Computed values

We ran HSE06 hybrid DFT on C on O's site next to Ta on Hf's site in HfO2 (Pca21) (charge 0, spin 1/2, on the O site with 3 Hf at a mean 2.10 Å, about C1 symmetry, nucleus: O with 3 Hf at 2.03 to 2.13 Å, 2.91 Å from the atom with the most spin) (remark: this charge is never the stable one; the electron may be partly the host's own) and found that its oxygen-17 hyperfine interaction tensor eigenvalue closest to zero is -6.03 MHz, its ¹⁷O HFC principal value Aii (second largest in magnitude) is -6.04 MHz, its ¹⁷O principal hyperfine coupling constant (largest in magnitude) is -14.3 MHz and its core spin-polarisation contribution to A_iso(¹⁷O) is 2.03 MHz.